DFT results

Task: estimate the PBE+D3(BJ) result for a sheet of In2SeS [P3m1] (3 layers).
Answer: mean distance to the nearest neighbour 2.598 Å, height between the outermost atoms 21.61 Å and mean spacing of the layers 8.166 Å

Q: What does GGA-PBE give for the (100) surface of TaNi3 [Pmmn] (8.5 Å film)?
A: The mean distance to the nearest neighbour is 2.511 Å, the distance between the film's outermost nuclei is 6.369 Å and the shortest distance between two atoms is 2.459 Å.

Q: What does PBE+D3(BJ) give for a free-standing 2D crystal of MoSTe [R3m] (2 layers)?
A: The mean distance to the nearest neighbour is 2.518 Å, the height between the outermost atoms is 9.884 Å and the mean spacing of the layers is 6.495 Å.

Q: What does PBE+D3(BJ) give for a sheet of BiNbC2 [R3m] (1 layer)?
A: The mean distance to the nearest neighbour is 2.121 Å, the height between the outermost atoms is 3.673 Å and the lattice constant a is 3.463 Å.